DFT results

clean rutile SnO₂(110) surface, ligand transfer O* + PF5 → O-PF4* + F*, which hands F to a top Sn atom (originally bonded to 5 O), lateral cell area of 1.29 nm² / r2SCAN+rVV10 (remark: not checked against measurements; sensitive to the slab's thickness; the saddle may be that of another motion) / energy barrier from the adsorbed state 0.04 eV / energy of the TS referenced to the separated reactants -1.79 eV / transition-state energy relative to the final state, ETS − EFS 0.03 eV / overall barrier (largest rise from any state to a later one) 0.04 eV
H-terminated Si(100)-(2×1) with one H per dimer atom, reaction Si-H* + B(OEt)3 → Si-B(OEt)2* + EtOH (ligand exchange on a hydrogen-ended surface), periodic cell with a 1.18 nm² cross section / HSE06-D3(BJ)//r2SCAN+rVV10 with a ωB97M-V cluster correction (remark: not checked against measurements) / reaction barrier with respect to the adsorbed initial state 2.05 eV / E(TS) − E(separated reactants) 1.45 eV / back-reaction barrier from the surface-bound products 0.73 eV / effective barrier with desorption included (largest climb from any state to a later one along the reaction path) 2.05 eV
hydroxylated m-HfO₂(1̄11) surface with 2.3 nm⁻² terminal and 2.3 nm⁻² bridging OH, reaction O-H* + ZnMe2 → O-ZnMe* + CH4 (first ligand exchange), periodic cell with a 1.31 nm² cross section / RPBE//r2SCAN+rVV10 (remark: r2SCAN+rVV10 missed its lab check on barriers; the reference surface relaxed to a lower form) / reaction barrier with respect to the adsorbed initial state 0.79 eV / E(TS) − E(separated reactants) 1.13 eV / back-reaction barrier from the surface-bound products 1.51 eV / effective barrier with desorption included (largest climb from any state to a later one along the reaction path) 1.13 eV
α-cristobalite SiO₂(101) surface with 4.9 NH₂ groups per nm², etch step (*O)3SiF + HF(g) → (*O)2SiF2 + *OH (HF breaking the Si-O back bond), periodic slab with a lateral area of 1.63 nm² / HSE06-D3(BJ)//r2SCAN+rVV10 (remark: r2SCAN+rVV10 missed its lab check on barriers; the surface is metastable, as it has a lower form) / activation energy Ea with respect to the adsorbed reactant state 1.53 eV / ΔE‡ measured from the separated reactants 0.90 eV / back-reaction barrier 0.68 eV